Q: What does DFT (PBEsol) give for CdCrSi [C2, monoclinic]?
A: The DOS near EF (about ±0.2 eV) is 0.686 states/eV per atom, the spin polarization near the Fermi level is -13.21 % and the largest on-site spin moment is 0.727 μB.

Task: estimate the DFT-LDA result for HgZnSTe [R3m, rhombohedral].
Answer: DOS near EF (about ±0.2 eV) 0.055 states/eV per atom

Q: What does DFT (r2SCAN) give for ZrWNbC3 [P3m1, trigonal]?
A: The DOS near EF (about ±0.2 eV) is 0.344 states/eV per atom.

Task: estimate the DFT-LDA result for AlGeSiO6 [P2, monoclinic] (biaxially strained by -0.8% in the (001) plane).
Answer: DOS near EF (about ±0.2 eV) 0.763 states/eV per atom, E_strained − E_unstrained 0.681 meV atom⁻¹ and average in-plane stress (tensile positive) -0.783 GPa